DFT results

At the r2SCAN meta-GGA level, the (001) surface of Ca3IrO6 (P21/c) (ending in O over 2 Ca, from the bulk band edges) shows an electron affinity of 3.9 eV.

At the HSE06 hybrid DFT level, the (010) surface of YAsP4 (P21/m) (ending in half a plane of YAs over P, from the bulk band edges) shows an electron affinity of 4.6 eV.

According to r2SCAN+rVV10, a (010)-oriented beta-K2SO4-type cesium tetrachlorozincate surface (terminated by half a plane of Cl, with Cs₂ZnCl₂ and 2 Cl beneath, from the bulk band edges) has an electron affinity of 1.9 eV.

At the r2SCAN meta-GGA level, a (100)-oriented MgZnS₂ surface (P4̄m2, #115) (MgS-terminated, with ZnS beneath, from the bulk band edges) shows an electron affinity of 3.0 eV.

According to HSE06 hybrid DFT, a (110)-oriented Ag₂Al₂Te₃S surface (C2, #5) (S-terminated, with Al beneath, from the bulk band edges) has an electron affinity of 3.7 eV.

At the HSE06 hybrid DFT level, a (010)-oriented monoclinic double perovskite Sr₂CaMoO₆ surface (O-terminated, with O and Sr beneath, from the bulk band edges) shows an electron affinity of 3.5 eV.

At the r2SCAN meta-GGA level, a (100)-oriented Sr₂PdIrO₆ surface (C2/m, #12) (Sr-terminated, with O beneath, from the bulk band edges) (remark: The ionisation energy lies outside the usual range, so it may be wrong) shows an electron affinity of 1.0 eV.

At the HSE06 hybrid DFT level, a (100)-oriented BaAg₄Te₃ surface (P4/mmm, #123) (terminated by half a plane of Ag₂Te₂, with BaAg₂Te beneath, from the bulk band edges) shows an electron affinity of 4.5 eV.

According to HSE06 hybrid DFT, the (001) surface of strontium bromide (SrBr₂) (Pnma, #62) (terminated by half a plane of Br, with Sr, half a plane of Br and 2 Br beneath, from the bulk band edges) has an electron affinity of 2.9 eV.

At the r2SCAN meta-GGA level, a (011̄1)-oriented Tl₂TiF₆ surface (P3̄m1, #164) (terminated by 2 F, with F beneath, from the bulk band edges) shows an electron affinity of 4.1 eV.

At the r2SCAN meta-GGA level, a (110)-oriented Ba₂PtO₃ surface (Immm, #71) (O-terminated, with Ba₂PtO₂ beneath, from the bulk band edges) shows an electron affinity of 3.5 eV.

According to r2SCAN meta-GGA, a (0001)-oriented HgGa₄P₄Se surface (R3m, #160) (terminated by half a plane of Hg, with P beneath, from the bulk band edges) has an electron affinity of 3.3 eV.

At the r2SCAN meta-GGA level, a (001)-oriented weberite-type La₃TaO₇ surface (terminated by 2 O, with LaTa beneath, from the bulk band edges) shows an electron affinity of 2.1 eV.

According to r2SCAN+rVV10, a (001)-oriented Cu₂CdSnTe₃Se surface (Cm, #8) (terminated by half a plane of Cu, with 2 Te beneath, from the bulk band edges) has an electron affinity of 4.5 eV.

According to HSE06 hybrid DFT, a (401̄)-oriented Ag₂HfTe₃ surface (C2/m, #12) (Te-terminated, with half a plane of Ag and Te beneath, from the bulk band edges) has an electron affinity of 4.1 eV.

According to HSE06 hybrid DFT, the (100) surface of RuPSe (P21/c) (ending in Se over Ru, from the bulk band edges) has an electron affinity of 4.7 eV.

According to r2SCAN meta-GGA, a (001)-oriented Ba₃Al₂N₄ surface (Pnna, #52) (terminated by 3 Ba, with 2 N beneath, from the bulk band edges) (remark: The ionisation energy lies outside the usual range, so it may be wrong) has an electron affinity of -0.6 eV.

According to r2SCAN+rVV10, a (100)-oriented olivine-type Ca₂SiSe₄ surface (Ca-terminated, with 2 Se beneath, from the bulk band edges) has an electron affinity of 3.7 eV.

According to HSE06 hybrid DFT, a (100)-oriented Cu₂(AsO₄)Cl surface (P2₁/m, #11) (terminated by half a plane of Cu, with Cl beneath, from the bulk band edges) has an electron affinity of 4.7 eV.

According to r2SCAN meta-GGA, a (100)-oriented trirutile-type magnesium tantalate surface (terminated by 3 O, with MgTa₂ beneath, from the bulk band edges) has an electron affinity of 4.9 eV.

At the r2SCAN+U level, a (011̄5)-oriented 3R-cuprous chromite surface (terminated by half a plane of Cu, with CrO₂ beneath, from the bulk band edges) shows an electron affinity of 2.7 eV.

At the r2SCAN meta-GGA level, the (001) surface of Ba4SrSn5O15 (P4/mmm) (ending in SnO2 over BaO, SnO2, BaO, SnO2 and SrO, from the bulk band edges) shows an electron affinity of 4.3 eV.

According to HSE06 hybrid DFT, the (101̄1) surface of barium titanate (BaTiO₃) (P6₃/mmc, #194) (terminated by O (out of BaO₃), with Ba beneath, from the bulk band edges) has an electron affinity of 2.4 eV. As measured, BaTiO3 (phase not stated) has an electron affinity of 3.82 eV (conduction band minimum relative to vacuum).

According to r2SCAN meta-GGA, the (011) surface of barium germanate (BaGeO₃) (P2₁2₁2₁, #19) (BaO-terminated, with O beneath, from the bulk band edges) has an electron affinity of 1.1 eV.